Compound; Symmetry; Case; Theory; Remark; Result; experiment
Hg3Se2Te; Pmm2, no. 25; Al-for-Hg substitution (Al_Hg) (site 4 of 4), 1 in every 12 substituted; AM05; doubtful: it includes the strain energy of another functional's geometry; energy of substitution -0.74 eV; -
MnCo5Ga6; Immm, no. 71; neutral Mn antisite on the Co site (Mn_Co) (site 2 of 3), 24-atom supercell, elemental reference states; PBEsol; doubtful; defect formation energy 0.69 eV; -
HfZr2Ti2N5; Immm, no. 71; neutral Ti antisite on the Zr site (Ti_Zr), 50-atom supercell, elemental reference states; HSE06; doubtful: it includes the strain energy of another functional's geometry; defect formation energy 0.24 eV; -
SiGe; Amm2, no. 38; neutral Ge vacancy (V_Ge) (next to 1 Ge and 3 Si), 32-atom supercell at +1.5% (10-10) epitaxial strain; GW (G0W0 from PBEsol); doubtful: the cell, or its vacuum, may be too small for this result; "calculated largest gap near EF 0.759 eV; calculated gap between the highest occupied and lowest unoccupied levels 0.759 eV"; Si0.5Ge0.5 (alloy, amorphous): optical gap 1.45 eV (film, hydrogenated a-Si,Ge:H, about 50 at.% Ge, glow discharge, Tauc plot)
ε1-Cu3Ge; Pmmn; (001) surface, 13.5 Å film; HSE06; -; density of states N(E) averaged over approximately EF ± 0.2 eV 0.212 states/eV per atom; -
W4Mo5(110) surface; I4/mmm, no. 139; slab thickness = 13.3 Å; HSE06; -; density of states N(E) averaged over approximately EF ± 0.2 eV 0.501 states/eV per atom; -
Ca5As4P4; C2/m, no. 12; neutral interstitial Li (Li_i), 26-atom supercell; LDA; -; "calculated largest gap near EF 0.853 eV; calculated gap between the highest occupied and lowest unoccupied levels 0.000 eV"; -
CsGdS2; R-3m, no. 166; neutral Cs vacancy (V_Cs), 28-atom supercell; HSE06; -; "calculated largest gap near EF 2.879 eV; calculated gap between the highest occupied and lowest unoccupied levels 0.000 eV; M_tot per cell 48 μ_B; maximum site-projected spin moment 6.867 μ_B"; -
CsY2F7; Cmmm, no. 65; neutral F vacancy (V_F) (site 3 of 3), 40-atom supercell, elemental reference states; N12; doubtful: it includes the strain energy of another functional's geometry; defect formation energy 6.91 eV; -
Nb2Ti3C5; R-3m, no. 166; neutral Ti vacancy (V_Ti) (site 1 of 2), 40-atom supercell, elemental reference states; r2SCAN; doubtful: the cell's symmetry or starting geometry may have kept it from a lower structure; defect formation energy 7.82 eV; -
ScZr2P; Cmcm, no. 63; -; r2SCAN+SOC; -; density of states N(E) averaged over approximately EF ± 0.2 eV 0.929 states/eV per atom; -
Pd5Ge; C2/m; (110) surface, 4.4 Å film; PBEsol; -; density of states N(E) averaged over approximately EF ± 0.2 eV 0.923 states/eV per atom; -
Cs3KAg2Sb2; Pm, no. 6; Hg-for-Ag substitution (Hg_Ag), 1 in every 8 substituted; r2SCAN; doubtful; "M_tot per cell 0.500 μ_B; maximum site-projected spin moment 0.050 μ_B"; -
SrAuSbSe3; P21/m, no. 11; -; PBEsol; -; "density of states N(E) averaged over approximately EF ± 0.4 eV 0.098 states/eV per atom; Voigt–Reuss–Hill shear modulus 20.51 GPa; Hill Young's modulus EH 53.78 GPa; Poisson's ratio (Voigt–Reuss–Hill average) 0.311; polycrystalline longitudinal sound velocity 3.226 km/s; polycrystalline shear wave velocity 1.689 km/s"; -
B8C4SeS3; C2, no. 5; -; PBEsol; -; "onset of the high-absorption region (α ≥ 10/μm) 3.987 eV; reflectance R at λ = 589 nm 25.72 %; real part of the complex refractive index at 589 nm 3.058; k at 589 nm 0.005; real part of the complex refractive index at 193 nm 3.938; k at 193 nm 2.475"; -
AgAu3In8; P422; -; LDA; doubtful; density of states N(E) averaged over approximately EF ± 0.4 eV 0.328 states/eV per atom; -
Al5Si; P-62m, no. 189; -; HSE06; -; calculated electronic band gap 0.00 eV; -
Ti6CN2; P42/mnm, no. 136; As-for-N substitution (As_N), 1 in every 8 substituted; HSE12s; -; density of states N(E) averaged over approximately EF ± 0.4 eV 0.392 states/eV per atom; -
Sc4Ga3Ge; Pmm2, no. 25; Li-for-Ga substitution (Li_Ga) (site 1 of 3), 1 in every 12 substituted; r2SCAN; -; "lattice parameter along the a axis 3.826 angstrom; cell parameter along the b axis 4.047 angstrom; lattice constant c 10.20 angstrom; ⟨dNN⟩ (dopant site, 9-fold coordination) 2.870 angstrom; lattice volume change on a per-atom basis 0.346 %"; -
LuSn2; Cmcm; (001) surface, 4.3 Å film; PBEsol; -; density of states N(E) averaged over approximately EF ± 0.2 eV 0.253 states/eV per atom; -
CuClI; C2/m, no. 12; ultrathin sheet, number of layers: 2; r2SCAN+rVV10; -; density of states N(E) averaged over approximately EF ± 0.2 eV 0.625 states/eV per atom; -
Sr2CoPtO6; I4/m, no. 87; -; MACE-MPA-0 (machine-learned potential); doubtful: it relaxed to a cell whose proportions differ from the given one's by over 8%; "C44 9.49 GPa; Poisson's ratio (Voigt–Reuss–Hill average) 0.442; polycrystalline longitudinal sound velocity 4.306 km/s; polycrystalline shear wave velocity 1.385 km/s; Debye temperature derived from elastic moduli 202.0 K"; -
La2InGaO6; C2/m, no. 12; -; AM05; -; harmonic average of the effective mass of holes over crystal directions 1.614 m_e; -
SrZnBi2; I4/mmm, no. 139; neutral Sr vacancy (V_Sr), 32-atom supercell, elemental reference states; r2SCAN; doubtful; defect formation energy 3.04 eV; -